First-principles data

According to RPBE on r2SCAN geometries, Ta-site Li in amorphous Ta₃₉Al₁₄N₄₇ (sample mean, one value per site) (remark: not checked against measurements; a learned potential made the glass) has an E_sub with μ_Li and μ_Ta set to the bulk elements of 0.14 eV. According to r2SCAN + T-matrix, a B interstitial defect (Bᵢ) in bixbyite indium oxide (Ia3̄, #206) (q = +3) (remark: not checked against measurements; the defect's scattering is probably a little low; a charged defect's resonance can depend on the cell's size) has a f_res,min from the phonon scattering phase shifts, sharp or broad resonance of 2.8 THz. According to r2SCAN+rVV10, a gain peak (mostly the O-H stretch of hydrogen-bonded OH bonded to two Al; the lower in wavenumber of 2 such) in the infrared difference spectrum (after less before, reacting groups only, field normal to the surface, 20 cm-1 line width) of the step O-SiMe3* + ZnEt2 → O-ZnEt* + SiMe3Et (earlier: SiMe3(NMe2) binds at O-H and loses NMe2 as HNMe2) on (0001)-oriented α-Al₂O₃ with a hydroxylated surface (15.3 bridging OH sites/nm²) (1.4 nm² per periodic cell) (remark: not checked against measurements; the product may have lower forms) has a per-cell gain in infrared absorption intensity, given as that of one equally tall line of 1.8 km/mol. At the HSE06 on r2SCAN geometries level, an O atom (bonded to 1 In and 3 Zn; 3.42 Å from the defect) at interstitial H (charge +1; as a hydroxyl; nearest metals In at 2.4 Å, Zn at 2.4 Å, In at 2.7 Å, Zn at 2.7 Å and In at 2.7 Å) in amorphous oxide of In and Zn in the atomic ratio 1:1 (remark: such values missed their lab check; a learned potential made the glass; the sign means little, as η is near 1) shows a nuclear quadrupole coupling constant C_Q of ¹⁷O of 2.62 MHz. At the ωB97X-D3(BJ) level, the gas-phase silylation MoCp2Cl2 + SiH4 → Mo(SiH3)Cp2Cl + HCl shows an entropy change of the reaction at 298 K and 1 bar of -19.8 J/(mol K) and a ZPE contribution to the enthalpy of reaction of 1.1 kJ mol⁻¹. At the LAK on r2SCAN geometries level, an O atom (bonded to 3 Ga at 1.86 to 2.07 Å) in amorphous oxide of In and Ga in the atomic ratio 2:1 (no defects, quench #5) (remark: such values missed their lab check; a learned potential made the glass) shows a nuclear quadrupole coupling constant C_Q of ¹⁷O of -4.04 MHz. At the r2SCAN molecular dynamics level, the recoil ejection of ZrBr3 from the surface of initially bare monoclinic ZrO2(-111), then modified (O replaced by 2 Br: 6.8 per nm²) (kick along the outward normal to the group ZrBr3 as a whole, which has 3 Zr-Br bonds to the surface and whose Zr lies 2.12 Å below the highest atom, 1.33 nm² cell at 0 K, one trajectory after a recoil of 2.348 eV, the departing fragment being the kicked atoms with any ligands that hung on them, less any that have broken away) (remark: may be off, as the trajectory didn't conserve energy well) shows a rise of the departing fragment at a time of 44.04 fs of 0.50 angstrom, a rise of the departing fragment at a time of 95.04 fs of 1.03 angstrom, a rise of the departing fragment at a time of 149.04 fs of 1.50 angstrom, a rise of the departing fragment at a time of 218.04 fs of 2.01 angstrom, a rise of the departing fragment at a time of 305.03 fs of 2.51 angstrom and a rise of the departing fragment at a time of 416.03 fs of 3.01 angstrom. At the rev-vdW-DF2 level, SiCl₃* on Si-terminated NiSi₂(111) precovered by CH₃* at 3.5 nm⁻² (slab cell with a surface area of 1.15 nm²) shows a sum of net atomic Bader charges over the adsorbate of -0.33 e, a work function change upon adsorption, ΔΦ of 0.49 eV and a highest harmonic vibrational frequency of the adsorbate of 517 cm-1. According to PBE0-D3(BJ)/SMD//B3LYP-D4, the aqueous cleavage of the Ge-O bond of Ge(OH)3-OGe(OH)3 (a cluster model of GeO2) by water (no further explicit waters, etchant at 1 mol/L, direct path with no adduct) (remark: this method missed its lab check) has a Gibbs free energy of the reactant complex relative to the separated reactants at 25 °C of 3.6 kJ mol⁻¹, a relative free energy of the transition state with respect to the separated reactants, one Ge-O bond forms, another Ge-O bond breaks and H transfers, 25 °C of 100.2 kJ mol⁻¹ and a Gibbs energy ΔG of the post-reactive complex relative to the reactants at infinite separation (25 °C) of 11.0 kJ mol⁻¹. At the transition-state theory with Eckart tunneling on r2SCAN-D4//ωB97X-D3(BJ) level, the gas-phase oxidative addition of H₂S to RhH(CO)₃ to form RhH₂(SH)(CO)₃ (remark: the same calculation in ωB97M-V missed its lab check on rates; may be far slower at low pressure) shows a base-10 logarithm of the limiting high-pressure rate constant k∞ in cm³ molecule⁻¹ s⁻¹ at 100 °C of -16.2, a base-10 logarithm of the limiting high-pressure rate constant k∞ in cm³ molecule⁻¹ s⁻¹ at 200 °C of -15.6, a base-10 logarithm of the limiting high-pressure rate constant k∞ in cm³ molecule⁻¹ s⁻¹ at 300 °C of -15.2 and a base-10 logarithm of the limiting high-pressure rate constant k∞ in cm³ molecule⁻¹ s⁻¹ at 400 °C of -14.9. At the LAK on r2SCAN geometries level, an In atom (neighbours O at 2.17, 2.17, 2.17, 2.18, 2.20 and 2.23 Å; nearest metal In at 3.06 Å; 3.67 Å from the defect) at an O vacancy (charge +2; the missing O was bonded to 3 In; nearest metals In at 2.3 Å, In at 2.5 Å, In at 3.0 Å, In at 3.6 Å and In at 3.7 Å) in amorphous In-Zn oxide (In:Zn = 5:1) (remark: such values missed their lab check, which had only other elements; a learned potential made the glass; includes a lasting rearrangement of the glass) shows an indium-115 quadrupolar coupling C_Q of 138 MHz and an asymmetry parameter of the nuclear quadrupole interaction of 0.68. At the optB88-vdW//rev-vdW-DF2 level, the splitting of surface-bound HI into hydrogen and iodine adatoms on the (0001) face of ruthenium already carrying 2.0 CH₂CHCHCH₂ per square nanometer (slab cell with a surface area of 1.02 nm²) (remark: not checked against measurements) shows a reaction energy with each species adsorbed separately of -2.42 eV. According to r2SCAN molecular dynamics, a recoil event initiated on the tellurium sublattice of Sb₂Te₃ (antimony telluride) (tetradymite structure, 3 bonded Sb neighbours, 140-atom simulation cell, 0 K, lattice from r2SCAN+rVV10, PKA velocity along [-1 0.34 0.66 -0.45], misaligned 100° from the nearest bond direction, straight-line closest approach 1.7 Å to the Te atom 3.5 Å downstream) has a maximum kinetic energy of any atom other than the PKA at a recoil energy of 17.2 eV of 5.1 eV, a maximum kinetic energy of any atom other than the PKA at a recoil energy of 20.6 eV of 5.9 eV, a maximum kinetic energy of any atom other than the PKA at a recoil energy of 22.6 eV of 6.4 eV and a maximum kinetic energy of any atom other than the PKA at a recoil energy of 24.8 eV of 7.9 eV. At the r²SCAN level, C on O's site next to Y on Hf's site in HfZrO4 (Pc) (polar orthorhombic phase, Hf and Zr in alternate (001) planes, charge -1, on the O site with 2 Hf at 2.12 to 2.24 Å and 2 Zr at 2.15 to 2.26 Å) shows a Bader partial charge q on one oxygen atom lying 2.8 Å from the defect center of -1.35 e, a Bader partial charge q on one zirconium atom lying 2.9 Å from the defect center of 2.56 e, a Bader partial charge q on one oxygen atom lying 2.9 Å from the defect center of -1.36 e, a Bader partial charge q on one oxygen atom lying 3.0 Å from the defect center of -1.33 e, a Bader partial charge q on one oxygen atom lying 3.1 Å from the defect center of -1.32 e and a Bader partial charge q on one oxygen atom lying 3.2 Å from the defect center of -1.33 e. At the r2SCAN molecular dynamics level, the recoil ejection of O from the surface of initially bare Al(111), then modified (added O: 10.9 per nm²) (kick along the outward normal to the O atom, which has 3 O-Al bonds to the surface and lies 0.02 Å below the highest atom, 0.83 nm² cell at 0 K, one trajectory after a recoil of 10.81 eV) shows a change in potential energy ΔU at t = 57.97 fs of 8.71 eV and a change in potential energy ΔU at t = 73.2 fs of 8.87 eV. At the HSE06 level, S on a lattice site next to Al on a lattice site (SGe–AlGe) in Ge (germanium) (net spin moment: 0 μB for charge +1, 1 μB for charge 0) (remark: depends on the cell's size; such values missed their lab check) shows a spectral width of the emission at T = 0 K (e⁻ capture, initial q = +1) of 0.05 eV and an emission FWHM at 0 K for hole capture in charge state 0 of 0.06 eV. At the transition-state theory on HSE06-D3(BJ)//r2SCAN+rVV10 level, the reaction O-Ni(acac)* + N2H4 → O-Ni(NHNH2)* + Hacac (co-reactant's ligand exchange; following O-H* + Ni(acac)2 → O-Ni(acac)* + Hacac; the grafted Ni is bonded to one O and one OH of the surface) on hydroxylated α-cristobalite SiO₂(101) with 4.9 single silanols per nm² (in-plane supercell area 1.63 nm²) (remark: r2SCAN+rVV10 missed its lab check on barriers; a spin crossing wasn't calculated; the products lie above the transition state) shows a log k (base 10, s⁻¹) referenced to the adsorbed state, T = 300 °C of 4.2 and a log k (base 10, s⁻¹) referenced to the adsorbed state, T = 400 °C of 5.6. At the r2SCAN+rVV10//rev-vdW-DF2 level, the reaction Mo((CH3)3CN)2(N(CH3)2)2* → Mo(CH3C(CH2)(CH3)N)((CH3)3CN)(N(CH3)2)2* + H* on Si-terminated tetragonal MoSi2(112) precovered with 4.8 Cl per nm² (slab cell with a surface area of 1.65 nm²) (remark: the same calculation in rev-vdW-DF2 missed its lab check on clean surfaces' barriers; the surface itself rearranges; the layer rearranges into a higher form than its reference, and a lower one may exist; it binds differently on the clean surface) shows a coverage-induced shift of the transition-state energy from its clean-surface value, both relative to the gas phase of 1.71 eV. At the PBEsol on r2SCAN geometries level, a Li-on-Mo substitution (LiMo) in MoN (molybdenum mononitride) (Pnma, #62) (remark: not checked against measurements; the perfect host can distort, which makes this less sure) shows a solution energy of Li relative to bulk Li and bulk Mo of -0.74 eV. At the r²SCAN level, O interstitial in amorphous InGaZnO₄ (cooling rate 270 K/ps) (at a site where it sits at charge 0 as a peroxide ion, one O bonded to In at 2.15 and 2.21 Å and Zn at 2.36 Å, the other O to Zn at 1.99 and 2.12 Å) (remark: a learned potential made the glass; not checked against measurements, and a related check on crystals missed; a single hole may be bound too weakly; one site in one model; a lower form of another sort isn't counted) shows a (−/0) thermodynamic transition level below the conduction band edge of 0.52 eV, a (2−/−) thermodynamic transition level below the conduction band edge of 0.96 eV, an acceptor ionization energy (−/0) of 0.89 eV and a (2−/−) thermodynamic transition level above the valence band edge of 0.45 eV. At the HSE06 level, a Bi-on-Sr substitution (BiSr) in cubic perovskite strontium titanate shows a nearest-neighbor Bi-O distance (charge state +1) of 2.21 angstrom and a displacement of Bi from the lattice site in charge state +1 of 0.43 angstrom. According to r2SCAN+rVV10, a wurtzite Al₀.₆₇Sc₀.₃₃N(0001) thin-film capacitor with its top and bottom Mo(110) electrodes shorted together (8 cation planes thick, ordered alloy with zigzag chains of the rarer cation, at +2% biaxial strain, bcc Mo strained to fit the film, abrupt single-domain model) (remark: not checked against measurements; the electrode is strained by up to 5.7%) has a polarisation along the film normal at mid-thickness as a proportion of its bulk value of 103 %. At the HISS level, a Cu-on-Al substitution (CuAl) in rhombohedral lanthanum aluminate (R3̄c, #167) (net spin moment: 0 μB for charge +2, 1 μB for charge +1) (remark: the spin is unsure; this method missed its lab check) shows a (+/2+) thermodynamic transition level above the valence band edge of 0.33 eV and a (+/2+) thermodynamic transition level below the conduction band edge of 5.83 eV. According to RPBE on r2SCAN+rVV10 geometries, a shorted metal-ferroelectric-metal structure of Pca2_1 Hf₀.₅Zr₀.₅O₂(001) with Ti-terminated TiN(111) as top and bottom electrodes (8 cation layers thick, ordered alloy, rock-salt TiN strained to match the film, abrupt interfaces, single domain, polarization referenced to cubic fluorite, 1/2 extra H per outermost cation at the top interface, polarization pointing toward that interface) (remark: not checked against measurements; the reference film became distorted at an interface; includes any change in the interface's reconstruction) has a hydrogenation energy of the interface relative to the stoichiometric one, referenced to H₂ at 0 K, uncorrected of -0.59 eV per H added.